Computed values

Formula; Space group; System; measured; Method; Calculated Eg [eV]
hexagonal barium monoaluminate; P6322; +2.4% biaxial strain in the (0001) plane; unstrained BaAl2O4 (P63): band gap 5.8 eV (approximate); optPBE-vdW; 3.7
α-bismuth trioxide; P21/c; -; band gap 2.8 eV (α, monoclinic); evGW0@r²SCAN; 3.2
orthorhombic MgPb2Hg2Te5; Imm2; -; -; AK13; 1.1
Mg2Pb3S3Se2; Imm2; +1% biaxial strain in the (001) plane; -; HSE06 hybrid DFT; 1.2
triclinic C16H4F6P2O2; P-1; -; -; r²SCAN+D3(BJ); 1.6
Pb3Sn2HgTe6; C2/m; -; -; HSE06 hybrid DFT; 0.0
triclinic La4Ni3PtO10; P-1; -2% biaxial strain in the (001) plane; -; r2SCAN meta-GGA; 0.7
ZrCoAs; P4/nmm; -; -; OFR2; 0.0
cubic potassium tantalum oxide; Pm-3m; +1% biaxial strain in the (110) plane; unstrained KTaO3 (perovskite, Pm-3m): band gap 3.5 eV; DD-PBE0; 3.6
monoclinic MgZn2; C2/c; +1.5% biaxial strain in the (001) plane; unstrained MgZn2 (P63/mmc): band gap 0 eV (metallic, no gap); r²SCAN+D4; 0.0
orthorhombic AuZn3; Pmm2; -; AuZn3 (primitive cubic, Pm-3n): band gap 0 eV (a metal, no gap); SCAN+rVV10; 0.0
monoclinic PbCd3S4; Pm; +1.5% biaxial strain in the (001) plane; -; LC-ωPBE; 6.2
monoclinic LaY5Sb6; C2/m; -; -; LDA (VWN); 0.0
KBaHgSb; P4/nmm; -; -; HSE06 hybrid DFT; 1.2
Cd3HgTe4; Fmm2; +1.5% uniaxial strain along [110], other dimensions held; Cd0.75Hg0.25Te (alloy, F-43m): optical gap 1.15 eV (film, electrodeposited as x = 0.72, annealed at 300 C with Hg loss, optical absorption); GW (G₀W₀@r²SCAN); 1.1
tetragonal SrAu3Ga; P4/nmm; -; -; HSE06 hybrid DFT; 0.0